DFT results

When Sb substituting for Si in Sr3Fe3Si2NbO14 (space group P321) (1 in 6) is calculated with BEEF-vdW (remark: not the ground state), the calculated largest energy gap near the Fermi level is 0.711 eV and the calculated gap between the highest occupied and lowest unoccupied levels is 0.000 eV.